Simulation summary

compound, space group, case, method, remark, result
baddeleyite (zirconium oxide), -, "C-for-O substitution, on O bonded to 4 Zr at 2.21 Å on average, magnetization 1 μB per cell at charge -1 and 0 μB per cell at charge -2", HSE06 + one-dimensional multiphonon theory, "one charge is never the lowest (negative U); such values missed their lab check badly, and real capture can be far faster", direct multiphonon capture cross-section at 300 K (electron capture at charge -1) 1.1e-22 cm²; direct multiphonon capture cross-section at 150 K (electron capture at charge -1) 4.5e-24 cm²; direct multiphonon capture cross-section at 450 K (electron capture at charge -1) 1.6e-21 cm²; direct multiphonon capture coefficient at 300 K (electron capture at charge -1) 7.4e-16 cm³/s; activation energy of the capture cross-section near 300 K (electron capture at charge -1) 0.15 eV
beta-Si3N4, P63/m, "Hf on Si's site next to a vacancy of N, on the N site with 3 Si neighbours at a mean 1.73 Å, net spin 0 μB at charge +1 and 1 μB at charge 0", HISS + one-dimensional multiphonon theory with HSE06 coupling, "other routes probably dominate; such values missed their lab check badly, and real capture can be far faster", direct multiphonon capture cross-section at 300 K (hole capture at charge 0) 4.5e-23 cm²
argutite (germanium oxide), -, "Mo-for-Ge substitution, spin-polarized, total moment 1 μB at charge state +1 and 2 μB at charge state 0", r2SCAN + one-dimensional multiphonon theory with HSE06 coupling, "other routes probably dominate; depends on where the coupling is taken; such values missed their lab check badly, and real capture can be far faster", direct multiphonon capture cross-section at 300 K (hole capture at charge 0) 1e-20 cm²
zincite (zinc(II) oxide), -, "Re-for-Zn substitution, spin-polarized, total moment 2 μB at charge state +3 and 3 μB at charge state +2", DD-r2SCAN + one-dimensional multiphonon theory with HSE06 coupling, "the repulsion is overstated; such values missed their lab check badly, and real capture can be far faster", direct multiphonon capture cross-section at 300 K (hole capture at charge +2) 3.6e-23 cm²
wurtzite GaN, P63mc, "Ge on Ga's site next to a vacancy of N, net spin 0 μB at charge +2 and 1 μB at charge +1, in a metastable form at charge +1", r2SCAN + one-dimensional multiphonon theory with HSE06 coupling, "the pair isn't bound at some charges; from an extrapolated curve; such values missed their lab check badly, and real capture can be far faster", direct multiphonon capture cross-section at 300 K (electron capture at charge +2) 1.8e-13 cm²
rock-salt magnesia, -, "Sc-for-Mg substitution, spin-polarized, total moment 0 μB at charge state +1 and 1 μB at charge state 0", DD-r2SCAN + one-dimensional multiphonon theory with HSE06 coupling, "the carrier changes its orbital on the way; from an extrapolated curve; other routes probably dominate; such values missed their lab check badly, and real capture can be far faster", direct multiphonon capture cross-section at 300 K (electron capture at charge +1) 2.5e-16 cm²
alpha-quartz SiO2, P3221, "Ge on Si's site next to Zr on Si's site, net spin 0 μB at charge 0 and 1 μB at charge -1", HISS + one-dimensional multiphonon theory with HSE06 coupling, "the same atoms are lower as another defect; the pair isn't bound at some charges; one vibration describes it poorly; from an extrapolated curve; such values missed their lab check badly, and real capture can be far faster", direct multiphonon capture cross-section at 300 K (electron capture at charge 0) 5.9e-21 cm²
C-type yttrium(III) oxide, -, "Mn-for-Y substitution, on Y bonded to 6 O at 2.28 Å on average, magnetization 4 μB per cell at charge +2 and 3 μB per cell at charge +1", HSE06 + one-dimensional multiphonon theory, "the same atoms are lower as another defect; the host also self-traps holes; such values missed their lab check badly, and real capture can be far faster", direct multiphonon capture cross-section at 300 K (hole capture at charge +1) 7.2e-22 cm²; direct multiphonon capture cross-section at 450 K (hole capture at charge +1) 1.7e-20 cm²; direct multiphonon capture coefficient at 300 K (hole capture at charge +1) 5e-15 cm³/s; activation energy of the capture cross-section near 300 K (hole capture at charge +1) 0.23 eV
α-Al2O3, R-3c, "F on O's site next to a vacancy of O, net spin 1 μB at charge 0 and 0 μB at charge -1", DD-r2SCAN + one-dimensional multiphonon theory with HSE06 coupling, "such values missed their lab check badly, and real capture can be far faster", direct multiphonon capture cross-section at 300 K (electron capture at charge 0) 1.1e-15 cm²
HZO, "Pc, monoclinic", "F-for-O substitution neighboring a H interstitial defect, O site, 1 Hf + 2 Zr neighbours at a mean 2.11 Å, net moment 1 μB at charge +1 and 0 μB at charge 0, metastable form at charge 0", HISS + one-dimensional multiphonon theory with HSE06 coupling, "one charge is never the lowest (negative U); from an extrapolated curve; other routes probably dominate; such values missed their lab check badly, and real capture can be far faster", direct multiphonon capture cross-section at 300 K (electron capture at charge +1) 2.7e-16 cm²
IGZO, "P2/m, monoclinic", "N-for-O substitution neighboring a Sn-for-In substitution, ordered cation arrangement, In site coordinated by 6 O (mean bond 2.19 Å), O site coordinated by 1 Ga + 3 In (mean bond 2.15 Å), magnetization 1 μB in the +3 charge state and 2 μB in the +2 charge state, metastable geometry in the +2 charge state", r2SCAN + one-dimensional multiphonon theory with HSE06 coupling, "it has rearranged away from the named sites; one charge is never the lowest (negative U); the pair isn't bound at some charges; one vibration describes it poorly; from an extrapolated curve; such values missed their lab check badly, and real capture can be far faster", direct multiphonon capture cross-section at 300 K (electron capture at charge +3) 1e-15 cm²
diamond cubic Si, Fd-3m, "B on Si's site next to interstitial Fe, net spin 4 μB at charge +1 and 3 μB at charge 0", HISS + one-dimensional multiphonon theory with HSE06 coupling, "from an extrapolated curve; such values missed their lab check badly, and real capture can be far faster", direct multiphonon capture cross-section at 300 K (hole capture at charge 0) 1.5e-15 cm²
zircon (ZrSiO4), -, "F-for-O substitution, spin magnetic moments of 1 and 0 μB in charge states 0 and -1, respectively, metastable in charge state 0", DD-r2SCAN + one-dimensional multiphonon theory with HSE06 coupling, "one charge is never the lowest (negative U); near or past the s-wave limit, so it only shows fast capture; such values missed their lab check badly, and real capture can be far faster", direct multiphonon capture cross-section at 300 K (electron capture at charge 0) 1.3e-14 cm²
β-gallia, -, "N-for-O substitution neighboring a H interstitial defect, O site in a shell of 3 Ga, mean radius 1.91 Å, charge states +3 and +2 with net moments of 1 μB and 0 μB respectively, the +2 state being metastable", HISS + one-dimensional multiphonon theory with HSE06 coupling, "the pair isn't bound at some charges; the host also self-traps holes; the repulsion is overstated; such values missed their lab check badly, and real capture can be far faster", direct multiphonon capture cross-section at 300 K (hole capture at charge +2) 1.5e-24 cm²
rutile stannic oxide, "P42/mnm, tetragonal", "Ni-for-Sn substitution, spin-polarized, total moment 1 μB at charge state +1 and 0 μB at charge state 0", HISS + one-dimensional multiphonon theory with HSE06 coupling, "near or past the s-wave limit, so it only shows fast capture; such values missed their lab check badly, and real capture can be far faster", direct multiphonon capture cross-section at 300 K (hole capture at charge 0) 5e-14 cm²
monoclinic hafnium dioxide, -, "W interstitial defect, spin-polarized, total moment 1 μB at charge state -3 and 0 μB at charge state -4", HSE06 + one-dimensional multiphonon theory, "one charge is never the lowest (negative U); the repulsion is overstated; such values missed their lab check badly, and real capture can be far faster", direct multiphonon capture cross-section at 300 K (electron capture at charge -3) 8.4e-23 cm²; direct multiphonon capture cross-section at 450 K (electron capture at charge -3) 2.4e-21 cm²; direct multiphonon capture coefficient at 300 K (electron capture at charge -3) 7.9e-16 cm³/s; activation energy of the capture cross-section near 300 K (electron capture at charge -3) 0.24 eV
bixbyite indium sesquioxide, -, "Tc-for-In substitution, In site in a shell of 6 O, mean radius 2.19 Å, charge states +2 and +1 with net moments of 2 μB and 3 μB respectively, the +1 state being metastable", r2SCAN + one-dimensional multiphonon theory with HSE06 coupling, "from an extrapolated curve; other routes probably dominate; such values missed their lab check badly, and real capture can be far faster", direct multiphonon capture cross-section at 300 K (electron capture at charge +2) 1.1e-18 cm²
beta-silicon carbide, -, "Cr-for-Si substitution, spin-polarized, total moment 1 μB at charge state +1 and 2 μB at charge state 0", DD-r2SCAN + one-dimensional multiphonon theory with HSE06 coupling, "other routes probably dominate; such values missed their lab check badly, and real capture can be far faster", direct multiphonon capture cross-section at 300 K (hole capture at charge 0) 4.5e-22 cm²
cubic gallium(III) arsenide, -, "O-for-As substitution neighboring a missing As atom, spin-polarized, total moment 0 μB at charge state 0 and 1 μB at charge state -1", r2SCAN + one-dimensional multiphonon theory with HSE06 coupling, "one charge is never the lowest (negative U); the same atoms are lower as another defect; such values missed their lab check badly, and real capture can be far faster", direct multiphonon capture cross-section at 300 K (electron capture at charge 0) 9.7e-17 cm²
w-aluminum nitride, -, "Al antisite on the N site, spin-polarized, total moment 1 μB at charge state -1 and 0 μB at charge state -2", DD-r2SCAN + one-dimensional multiphonon theory with HSE06 coupling, "other routes probably dominate; depends on where the coupling is taken; such values missed their lab check badly, and real capture can be far faster", direct multiphonon capture cross-section at 300 K (electron capture at charge -1) 6.3e-22 cm²
rhombohedral lanthanum aluminum oxide, "R-3c, rhombohedral", "missing Al atom, spin-polarized, total moment 3 μB at charge state +2 and 2 μB at charge state +1", HISS + one-dimensional multiphonon theory with HSE06 coupling, "the same atoms are lower as another defect; the spin is unsure; such values missed their lab check badly, and real capture can be far faster", direct multiphonon capture cross-section at 300 K (hole capture at charge +1) 2.7e-16 cm²
zircon-type hafnium orthosilicate, -, "N-for-O substitution, spin magnetic moments of 1 and 0 μB in charge states +2 and +1, respectively, metastable in charge state +1", HSE06 + one-dimensional multiphonon theory, "one charge is never the lowest (negative U); the same atoms are lower as another defect; such values missed their lab check badly, and real capture can be far faster", direct multiphonon capture cross-section at 300 K (hole capture at charge +1) 1.3e-18 cm²; direct multiphonon capture cross-section at 150 K (hole capture at charge +1) 9.5e-20 cm²; direct multiphonon capture cross-section at 450 K (hole capture at charge +1) 4.3e-18 cm²; direct multiphonon capture coefficient at 300 K (hole capture at charge +1) 8.2e-12 cm³/s; activation energy of the capture cross-section near 300 K (hole capture at charge +1) 0.08 eV
BN, F-43m, "interstitial H, net spin 1 μB at charge 0 and 0 μB at charge -1, in a metastable form at charge -1", DD-r2SCAN + one-dimensional multiphonon theory with HSE06 coupling, "such values missed their lab check badly, and real capture can be far faster", direct multiphonon capture cross-section at 300 K (electron capture at charge 0) 1e-13 cm²
zinc-blende ZnSe, "F-43m, cubic", "Fe-for-Zn substitution, spin-polarized, total moment 5 μB at charge state +1 and 4 μB at charge state 0", DD-r2SCAN + one-dimensional multiphonon theory with HSE06 coupling, "such values missed their lab check badly, and real capture can be far faster", direct multiphonon capture cross-section at 300 K (hole capture at charge 0) 6.4e-17 cm²